First-principles data

DD-RSH-CAM with spin-orbit coupling gives Ba2O5Y2 in Pbam a computed DD-RSH-CAM minimum direct gap minus fundamental gap of 0.12 eV.

DD-RSH-CAM gives Ca4F6O in P4_2/nmc a computed DD-RSH-CAM minimum direct gap minus fundamental gap of 0.00 eV.

DD-RSH-CAM with spin-orbit coupling predicts that CuLaOTe in P4/nmm has a computed DD-RSH-CAM minimum direct gap minus fundamental gap of 0.00 eV.

DD-RSH-CAM predicts that AlCNSi in Pmn2_1 has a computed DD-RSH-CAM minimum direct gap minus fundamental gap of 0.77 eV.

DD-RSH-CAM with spin-orbit coupling predicts that AgCuSiTe4Zn in I-4 has a computed DD-RSH-CAM minimum direct gap minus fundamental gap of 0.00 eV.

DD-RSH-CAM with spin-orbit coupling predicts that O4VY in I4_1/amd has a computed DD-RSH-CAM minimum direct gap minus fundamental gap of 0.00 eV.

DD-RSH-CAM with spin-orbit coupling gives HfLiNO in I4_1md a computed DD-RSH-CAM minimum direct gap minus fundamental gap of 0.44 eV.

DD-RSH-CAM with spin-orbit coupling predicts that half-Heusler AsLiZn in F-43m has a computed DD-RSH-CAM minimum direct gap minus fundamental gap of 0.22 eV.

DD-RSH-CAM with spin-orbit coupling gives GeO4Ti in Cmmm a computed DD-RSH-CAM minimum direct gap minus fundamental gap of 0.00 eV.

DD-RSH-CAM with spin-orbit coupling gives CaZnTeS in R3m a computed DD-RSH-CAM minimum direct gap minus fundamental gap of 0.02 eV.

DD-RSH-CAM gives Al4O8Si in C2/m a computed DD-RSH-CAM minimum direct gap minus fundamental gap of 0.05 eV.

DD-RSH-CAM with spin-orbit coupling gives GeIn2Te6 in C2/c a computed DD-RSH-CAM minimum direct gap minus fundamental gap of 0.06 eV.

DD-RSH-CAM with spin-orbit coupling predicts that α-GeSe in Pnma has a computed DD-RSH-CAM minimum direct gap minus fundamental gap of 0.00 eV.

DD-RSH-CAM with spin-orbit coupling predicts that AlSe3Y in Pm has a computed DD-RSH-CAM minimum direct gap minus fundamental gap of 0.02 eV.

DD-RSH-CAM with spin-orbit coupling gives sulvanite Cu3NbTe4 in P-43m a computed DD-RSH-CAM minimum direct gap minus fundamental gap of 0.62 eV.

DD-RSH-CAM with spin-orbit coupling predicts that YBO3 in Cmcm has a computed DD-RSH-CAM minimum direct gap minus fundamental gap of 0.03 eV.

DD-RSH-CAM with spin-orbit coupling gives wurtzite-derived N3PZn2 a computed DD-RSH-CAM minimum direct gap minus fundamental gap of 0.87 eV.

DD-RSH-CAM with spin-orbit coupling predicts that La2O5Se2Zr2 in I4/mmm has a computed DD-RSH-CAM minimum direct gap minus fundamental gap of 0.00 eV.

DD-RSH-CAM with spin-orbit coupling gives Ga4GeSb2Te in I-42m a computed DD-RSH-CAM minimum direct gap minus fundamental gap of 0.08 eV.

DD-RSH-CAM with spin-orbit coupling predicts that O10Sn3Ti2 in Cmm2 has a computed DD-RSH-CAM minimum direct gap minus fundamental gap of 0.00 eV.

DD-RSH-CAM with spin-orbit coupling predicts that chalcopyrite As2GeZn has a computed DD-RSH-CAM minimum direct gap minus fundamental gap of 0.00 eV.

DD-RSH-CAM with spin-orbit coupling predicts that CdHfN2 in P3m1 has a computed DD-RSH-CAM minimum direct gap minus fundamental gap of 0.00 eV.

DD-RSH-CAM with spin-orbit coupling gives chalcopyrite P2SiZn a computed DD-RSH-CAM minimum direct gap minus fundamental gap of 0.00 eV.

DD-RSH-CAM with spin-orbit coupling predicts that defect chalcopyrite In2Te4Zn has a computed DD-RSH-CAM minimum direct gap minus fundamental gap of 0.00 eV.

DD-RSH-CAM with spin-orbit coupling predicts that luzonite-type Ga3InP4 in P-43m has a computed DD-RSH-CAM minimum direct gap minus fundamental gap of 0.00 eV.

DD-RSH-CAM with spin-orbit coupling predicts that CaHgZn2S4 in I-42m has a computed DD-RSH-CAM minimum direct gap minus fundamental gap of 0.00 eV.

DD-RSH-CAM with spin-orbit coupling predicts that CuLaSe2 in P2_1/c has a computed DD-RSH-CAM minimum direct gap minus fundamental gap of 0.00 eV.

DD-RSH-CAM with spin-orbit coupling gives K2In2Te3 in C2/m a computed DD-RSH-CAM minimum direct gap minus fundamental gap of 0.00 eV.

DD-RSH-CAM with spin-orbit coupling gives alpha-O3SiSr a computed DD-RSH-CAM minimum direct gap minus fundamental gap of 0.06 eV.

DD-RSH-CAM with spin-orbit coupling predicts that lanarkite-type MoO5Pb2 has a computed DD-RSH-CAM minimum direct gap minus fundamental gap of 0.37 eV.

DD-RSH-CAM with spin-orbit coupling predicts that chalcopyrite AgGaSe2 in I-42d has a computed DD-RSH-CAM minimum direct gap minus fundamental gap of 0.00 eV.

DD-RSH-CAM with spin-orbit coupling predicts that Ag2GaInSe2Te2 in C2 has a computed DD-RSH-CAM minimum direct gap minus fundamental gap of 0.00 eV.